DFT results

phonons at Γ and the response to a field (r2SCAN+rVV10) run on Ge2SeS (space group R3m), temperature: 600, bands: hse06, carriers: holes, doping: 19 finished: static dielectric constant used in AMSET = 23.6, effective phonon energy for polar optical scattering = 33 meV
r²SCAN run on Ga2MoO6 (space group P42/mnm) finished: density = 5.93 g/cm³, ΔE vs. competing phases = 72 meV per atom, cohesive energy = 5.16 eV atom⁻¹
r2SCANh run on Si19As4 (space group P3m1) finished: calculated smallest direct band-gap energy Eg,dir = 1.23 eV, density = 2.91 g/cm³, ΔE vs. competing phases = 31 meV per atom
r²SCAN run on rhombohedral Ca2P4Th3 (space group R-3m) finished: atomic volume = 27.9 Å^3/atom